DFT results

When cubic BaCl2(111) (Fm-3m) (film 12.8 angstroms in thickness) is calculated with LDA, the computed direct band gap is 5.140 eV. When the (010) surface of Ag3O4 (P21/c) (13.8 Å film) is calculated with PBE+D3(BJ) (remark: doubtful: it includes the strain energy of another functional's geometry), the surface energy γ is 1.23 J/m². We ran PBE+D3(BJ) on the (110) surface of orthorhombic tridymite (SiO2) (C2221) (4.4 Å film) (remark: doubtful: it includes the strain energy of another functional's geometry) and found that its surface energy γ is 0.63 J/m². Measurements on SiO2 (amorphous) find a mean surface energy of 0.259 J/m² (296 K, heat of solution). We ran PET-MAD-S 1.6 (machine-learned potential) on the (010) surface of Ta3CN2 (Amm2) (18.5 Å film) and found that its surface energy γ is 3.06 J/m². We ran rigid-ion Morse (force field) on ScAlO3 (R-3) (remark: without LO-TO splitting) and found that its highest Γ-point phonon frequency is 844 cm^-1. We ran vdW-DF-C09 on Ti2Mo2CN(100) (I-4m2) (film 8.4 angstroms in thickness) (remark: doubtful: it includes the strain energy of another functional's geometry) and found that its surface energy γ is 2.49 J/m². When MgCdZnO3(11-20) (P3m1) (film 10.1 angstroms in thickness) is calculated with MACE-MPA-0+D3(BJ) (machine-learned potential), the surface energy γ is 1.14 J/m². We ran rev-vdW-DF2 on a two-dimensional crystal of ordered Sn0.5Ge0.5S0.5Se0.5 (Pm) (2-layer-thick film) and found that its average nearest-neighbor distance is 2.554 Å, its vertical height h between the lowest and highest atoms is 8.145 Å and its mean spacing of neighbouring layers is 5.404 Å.